{"formula": "monoclinic PtPdGeSi", "sg": "Pm, No. 6", "xc": "PET-OMat-S (machine-learned potential)", "formation energy [eV/atom]": -0.54}
{"formula": "monoclinic YLuTa2O8", "sg": "P2, No. 3", "xc": "DFT (PBE)", "formation energy [eV/atom]": -3.23}
{"formula": "tetragonal YScN2", "sg": "P4/mmm, No. 123", "xc": "MACE-MPA-0 (machine-learned potential)", "formation energy [eV/atom]": -1.77}
{"formula": "monoclinic TiVSi4", "sg": "P2/c, No. 13", "xc": "r2SCAN+rVV10", "remark": "doubtful: it includes the strain energy of another functional's geometry", "formation energy [eV/atom]": -0.50}
{"formula": "MgO", "lab value": "formation enthalpy = -601.6 kJ/mol, or -3.118 eV/atom", "xc": "DFT (PBE)", "formation energy [eV/atom]": -2.54}
{"formula": "monoclinic ordered PbSe0.75Te0.25", "sg": "C2/m, No. 12", "xc": "revPBE", "remark": "doubtful: it includes the strain energy of another functional's geometry", "formation energy [eV/atom]": -0.52}
{"formula": "tetragonal V2FeCoPd6Ni6", "sg": "I-42m, No. 121", "xc": "DFT (PBEsol)", "formation energy [eV/atom]": -0.08}
{"formula": "Hf3S2Se2Te2", "sg": "C2/m", "case": "sheet, 1 layer", "xc": "vdW-DF2", "remark": "doubtful: it includes the strain energy of another functional's geometry", "formation energy [eV/atom]": -1.22}
{"formula": "tetragonal V5S4", "sg": "I4/m, No. 87", "xc": "AM05", "remark": "doubtful: it includes the strain energy of another functional's geometry", "formation energy [eV/atom]": -1.01}
{"formula": "tetragonal NbNO", "sg": "I41md, No. 109", "xc": "MACE-MPA-0 (machine-learned potential)", "formation energy [eV/atom]": -1.68}
{"formula": "monoclinic CoNiBr4", "sg": "C2/m, No. 12", "xc": "rev-vdW-DF2", "formation energy [eV/atom]": -0.54}
{"formula": "Bi5SbSe9", "case": "2D sheet", "xc": "r2SCAN meta-GGA", "formation energy [eV/atom]": -0.39}
{"formula": "rhombohedral ordered K0.75Li0.25NbO3", "sg": "R3m, No. 160", "xc": "MACE-MPA-0 (machine-learned potential)", "formation energy [eV/atom]": -2.59}
{"formula": "SnPb3O4", "sg": "I4mm", "xc": "rev-vdW-DF2", "formation energy [eV/atom]": -1.31}
{"formula": "monoclinic BaNCSCl", "sg": "P21/m, No. 11", "xc": "PET-OMat-S (machine-learned potential)", "remark": "doubtful: it includes the strain energy of another functional's geometry", "formation energy [eV/atom]": -1.22}
{"formula": "orthorhombic La2YNbO7", "sg": "Ama2, No. 40", "xc": "rSCAN", "remark": "doubtful: it includes the strain energy of another functional's geometry", "formation energy [eV/atom]": -3.68}
{"formula": "orthorhombic HfSnO4", "sg": "Cmmm, No. 65", "xc": "LAK", "remark": "doubtful: it includes the strain energy of another functional's geometry", "formation energy [eV/atom]": -2.98}
{"formula": "2H-SnS2", "sg": "P-3m1, No. 164", "case": "2D sheet, 1 layer", "xc": "DFT-LDA", "remark": "doubtful: it includes the strain energy of another functional's geometry", "formation energy [eV/atom]": -0.46}
{"formula": "In5P3Sb2", "sg": "Cm", "xc": "DFT (PBE)", "formation energy [eV/atom]": -0.16}
{"formula": "aphthitalite (K1.5Na0.5SO4)", "xc": "DFT (PBEsol)", "formation energy [eV/atom]": -1.97}
{"formula": "monoclinic InAl2N3", "sg": "Cm, No. 8", "xc": "PBE+D3", "formation energy [eV/atom]": -0.95}
{"formula": "ZrHf5C2N4", "sg": "C2/m", "xc": "DFT (PBE)", "formation energy [eV/atom]": -1.55}
{"formula": "orthorhombic PbSiCSn", "sg": "Pmm2, No. 25", "xc": "vdW-DF-cx", "remark": "doubtful: it includes the strain energy of another functional's geometry", "formation energy [eV/atom]": 0.42}
{"formula": "rhombohedral Si3C", "sg": "R3m, No. 160", "xc": "r2SCAN meta-GGA", "formation energy [eV/atom]": 0.28}